DFT results

copper (Fm-3m, cubic), B_i–S_Cu defect pair, 108-site supercell, pair distance 3.45 Å, no shared host neighbors, B coordinated to 6 Cu; r²SCAN; V_rel(pair) − ΣV_rel(isolated defects) 1.2 Å3; greatest distance moved by a host atom 0.17 Å; partial charge on boron from Bader analysis -0.27 e; d_min(B-Cu) 1.94 Å; partial charge on sulfur from Bader analysis -0.73 e; d_min(S-Cu) 2.35 Å